Calculated properties

hexagonal CdSe(112̄0) covered by tetragonal SrWO₄(112) by r²SCAN+rVV10 -> work of separation (WoS) 0.539 J/m2, d_min (film–substrate) 2.28 Å, interface dipole barrier -0.0475 eV
Fm-3m LaS(100) on P41212 Ti5Si4(001) by r²SCAN+rVV10 -> work of separation (WoS) 1.59 J/m2, d_min (film–substrate) 2.40 Å, contact potential -1.60 eV